First-principles data

[r2SCAN+rVV10] Pt₂OCl₂ (I4₁/amd, tetragonal): calculated bandgap energy = 1.51 eV
[HSE] TlThNS (P-3m1): calculated bandgap energy = 2.05 eV